DFT results

## cubic BN, B(N), charge +1, spin 1/2, about Cs symmetry, nucleus: B with 4 N at 1.55 to 1.57 Å, 4.0 Å from the atom with the most spin, mean of 2 alike
PBEsol on HSE06 geometries results
remark: the ground state is unsure
isotropic ¹¹B hyperfine coupling constant: 5.98 MHz
¹¹B anisotropic hyperfine constant b (A∥ = a + 2b): 1.81 MHz
nuclear quadrupole coupling constant of ¹¹B: 0.28 MHz
N↑ − N↓ in the atom's Voronoi cell: 0.012 electrons